Computed values

crystal & space group & functional & remark & formation enthalpy [eV/atom] \\
\hline
tetragonal AuGeP$_{2}$ & I$\bar{4}$2d & hybrid DFT (HSE06) & doubtful: it includes the strain energy of another functional's geometry & 0.0 \\
triclinic LiAg$_{3}$Cd$_{2}$Ge$_{2}$Se$_{6}$Te$_{2}$ & P1 & hybrid DFT (HSE06) & - & -0.5 \\
rhombohedral Co$_{3}$Ga$_{4}$ & R$\bar{3}$m & DFT (r2SCAN) & - & -0.2 \\
monoclinic W$_{3}$Mo$_{4}$ & C2/m & MACE-MPA-0 (machine-learned potential) & - & 0.0 \\